CaMgAg2Al2 [P-3m1] / SevenNet-0 (machine-learned potential) (remark: doubtful: it relaxed to a cell whose proportions differ from the given one's by over 8%) / V/N: 20.6 Å^3/atom
orthorhombic Ga5Al2N7 [Imm2], Imm2 site ordering, fraction of unlike pairs = 43% / GFN1-xTB (tight binding) / V/N: 12.8 Å^3/atom
Fe4CoBi4 [I4/m] / MACE-MPA-0 (machine-learned potential) / V/N: 20.5 Å^3/atom
rhombohedral InAl3Sb2As2 [R3m], -2.25% equibiaxial strain in (0001) / DFT (r2SCAN) / V/N: 26.5 Å^3/atom